Task: estimate the rev-vdW-DF2 result for a sheet of TaInPI (space group P3m1) (3 layers).
Answer: average nearest-neighbor distance 2.619 Å, geometric thickness (center to center of the outermost atoms) 25.87 Å and mean layer spacing 9.879 Å

Q: What does DFT-PBE give for the monoclinic ordered Mg0.75Zn0.25O (0 1 0) surface (space group C2/m) (6.0 Å thick layer)?
A: The average nearest-neighbor distance is 2.005 Å, the film thickness measured between the outermost atomic centers is 4.575 Å and the shortest interatomic distance is 1.984 Å.

Q: What does DFT-PBEsol give for the tetragonal MoAs2 (1 0 0) surface (space group I4/mmm) (6.7 Å thick layer)?
A: The average nearest-neighbor distance is 2.566 Å, the film thickness measured between the outermost atomic centers is 5.145 Å and the shortest interatomic distance is 2.493 Å.

Task: estimate the DFT-PBEsol result for the cubic Fe (1 1 1) surface (space group Fm-3m) (5.9 Å thick layer).
Answer: average nearest-neighbor distance 2.391 Å, film thickness measured between the outermost atomic centers 3.893 Å and shortest interatomic distance 2.391 Å

Q: What does DFT-PBEsol give for the tetragonal BaMg2Pb2 (1 0 0) surface (space group P4/nmm) (7.4 Å thick layer)?
A: The average nearest-neighbor distance is 3.055 Å, the film thickness measured between the outermost atomic centers is 5.418 Å and the shortest interatomic distance is 2.862 Å.

Q: What does r2SCAN+D3(BJ) give for a two-dimensional crystal of monoclinic Bi2InSbTe6 (space group Pm) (1 monolayer)?
A: The average nearest-neighbor distance is 2.996 Å, the geometric thickness (center to center of the outermost atoms) is 7.436 Å, the a is 4.317 Å and the unit-cell parameter b is 7.481 Å.

Q: What does PBE+D3(BJ) give for a sheet of Bi2InSbS2Te4 (space group Pm) (2 layers)?
A: The average nearest-neighbor distance is 2.878 Å, the geometric thickness (center to center of the outermost atoms) is 16.57 Å and the mean layer spacing is 9.704 Å.

Task: estimate the DFT-PBEsol result for the (010) surface of WMoSi4 (space group Cmmm) (3.9 Å film).
Answer: average nearest-neighbor distance 2.493 Å, film thickness measured between the outermost atomic centers 2.453 Å and shortest interatomic distance 2.453 Å

Q: What does DFT-PBEsol give for the monoclinic Ir2SbAsS2 (0 0 1) surface (space group P21) (11.8 Å thick layer)?
A: The average nearest-neighbor distance is 2.363 Å, the film thickness measured between the outermost atomic centers is 10.58 Å and the shortest interatomic distance is 2.227 Å.

Q: What does DFT (r2SCAN) give for the hexagonal InN (10-10) surface (12.4 Å thick layer)?
A: The average nearest-neighbor distance is 2.114 Å, the film thickness measured between the outermost atomic centers is 10.25 Å and the shortest interatomic distance is 2.044 Å.

Task: estimate the DFT (r2SCAN) result for the (100) surface of Ru3Pt (space group Imm2) (5.4 Å film).
Answer: average nearest-neighbor distance 2.512 Å, film thickness measured between the outermost atomic centers 4.220 Å and shortest interatomic distance 2.465 Å

Task: estimate the DFT-PBEsol result for the orthorhombic Ga3PAs2 (1 0 0) surface (space group Imm2) (5.9 Å thick layer).
Answer: average nearest-neighbor distance 2.380 Å, film thickness measured between the outermost atomic centers 4.481 Å and shortest interatomic distance 2.324 Å

Q: What does DFT-PBEsol give for a (10-10) film of Ag3In (about 8 Å thick, with Sb for the outermost In)?
A: The average nearest-neighbor distance is 2.812 Å, the geometric thickness (center to center of the outermost atoms) is 6.992 Å and the distance from a substituted site to the nearest host atom in the film is 2.871 Å.

Task: estimate the DFT-PBEsol result for the trigonal Ca2SbCl (11-20) surface (space group P3m1) (4.6 Å thick layer).
Answer: average nearest-neighbor distance 2.788 Å, film thickness measured between the outermost atomic centers 2.632 Å and shortest interatomic distance 2.697 Å

Q: What does DFT-PBE give for the rhombohedral Li2CdZnP2 (11-20) surface (space group R3m) (6.3 Å thick layer)?
A: The average nearest-neighbor distance is 2.484 Å, the film thickness measured between the outermost atomic centers is 4.583 Å and the shortest interatomic distance is 2.381 Å.

Q: What does DFT-PBEsol give for the (11-20) surface of K4ZnPAs (space group R3m) (14.1 Å film)?
A: The average nearest-neighbor distance is 2.793 Å, the film thickness measured between the outermost atomic centers is 11.41 Å and the shortest interatomic distance is 2.194 Å.

Task: estimate the DFT-PBE result for the δ′-NbN (10-10) surface (10.3 Å thick layer).
Answer: average nearest-neighbor distance 2.169 Å, film thickness measured between the outermost atomic centers 9.075 Å and shortest interatomic distance 2.133 Å

Q: What does rev-vdW-DF2 give for a two-dimensional crystal of monoclinic SnGeSSe (space group Pm) (number of layers: 2)?
A: The average nearest-neighbor distance is 2.554 Å, the geometric thickness (center to center of the outermost atoms) is 8.145 Å and the mean layer spacing is 5.404 Å.

Q: What does PBE+D3(BJ) give for a two-dimensional crystal of monoclinic In3GaTeSe3 (space group Cm) (number of layers: 2)?
A: The average nearest-neighbor distance is 2.623 Å, the geometric thickness (center to center of the outermost atoms) is 13.91 Å and the mean layer spacing is 8.407 Å.

Task: estimate the DFT-PBE result for the cubic LiCrRu2 (1 1 0) surface (space group Fm-3m) (8.2 Å thick layer) (remark: doubtful).
Answer: average nearest-neighbor distance 2.483 Å, film thickness measured between the outermost atomic centers 8.471 Å and shortest interatomic distance 2.364 Å

Task: estimate the DFT-PBE result for the (100) surface of NbNiAl2 (space group I-4m2) (7.6 Å film).
Answer: average nearest-neighbor distance 2.532 Å, film thickness measured between the outermost atomic centers 6.133 Å and shortest interatomic distance 2.443 Å

Q: What does DFT-PBE give for a thin film exposing the (110) face of YScN2 (slab thickness ca. 10 Å, Miller indices {100} in the underlying cubic lattice, Ga substitution at the outermost Y positions)?
A: The average nearest-neighbor distance is 2.163 Å, the geometric thickness (center to center of the outermost atoms) is 6.978 Å and the distance from a substituted site to the nearest host atom in the film is 2.059 Å.

Task: estimate the DFT-PBEsol result for the trigonal TiSiC2 (11-20) surface (space group P3m1) (8.1 Å thick layer).
Answer: average nearest-neighbor distance 1.876 Å, film thickness measured between the outermost atomic centers 6.802 Å and shortest interatomic distance 1.791 Å

Q: What does DFT-PBEsol give for the monoclinic LaTaO4 (0 0 1) surface (space group C2/m) (14.2 Å thick layer)?
A: The average nearest-neighbor distance is 2.004 Å, the film thickness measured between the outermost atomic centers is 12.84 Å and the shortest interatomic distance is 1.834 Å.

Q: What does DFT-PBE give for the (100) surface of MgZnF4 (space group Cmmm) (13.4 Å film)?
A: The average nearest-neighbor distance is 1.998 Å, the film thickness measured between the outermost atomic centers is 12.73 Å and the shortest interatomic distance is 1.917 Å.

Q: What does DFT-PBEsol give for the rhombohedral B2NP (11-20) surface (space group R3m) (7.2 Å thick layer)?
A: The average nearest-neighbor distance is 1.630 Å, the film thickness measured between the outermost atomic centers is 6.611 Å and the shortest interatomic distance is 1.475 Å.

Q: What does DFT-PBE give for the monoclinic AgCuS2 (0 1 0) surface (space group P21/c) (4.8 Å thick layer)?
A: The average nearest-neighbor distance is 2.251 Å, the film thickness measured between the outermost atomic centers is 3.652 Å and the shortest interatomic distance is 2.198 Å.

Task: estimate the DFT-PBEsol result for the orthorhombic Ti4NbN5 (0 0 1) surface (space group Immm) (15.0 Å thick layer).
Answer: average nearest-neighbor distance 2.052 Å, film thickness measured between the outermost atomic centers 13.47 Å and shortest interatomic distance 1.943 Å

Task: estimate the r2SCAN+D3(BJ) result for a sheet of MoSeTe (space group Pmn21) (2 layers).
Answer: average nearest-neighbor distance 2.603 Å, geometric thickness (center to center of the outermost atoms) 10.93 Å and mean layer spacing 7.026 Å

Task: estimate the DFT-PBEsol result for the monoclinic ordered Zr0.5Ti0.5O2 (0 1 0) surface (space group Pc) (14.9 Å thick layer).
Answer: average nearest-neighbor distance 1.911 Å, film thickness measured between the outermost atomic centers 14.55 Å and shortest interatomic distance 1.768 Å

Q: What does DFT-PBE give for the hexagonal close-packed Ni (11-20) surface (5.0 Å thick layer)?
A: The average nearest-neighbor distance is 2.403 Å, the film thickness measured between the outermost atomic centers is 3.519 Å and the shortest interatomic distance is 2.403 Å.

Q: What does DFT (LDA) give for the tetragonal CaZrAl2Pb2 (1 0 0) surface (space group I4mm) (8.5 Å thick layer)?
A: The average nearest-neighbor distance is 2.903 Å, the film thickness measured between the outermost atomic centers is 7.164 Å and the shortest interatomic distance is 2.809 Å.